DFT results

DFT (PBE) predicts that CuCrWS4 (P2/m) has an average volume per atom of 19.3 Å³/atom.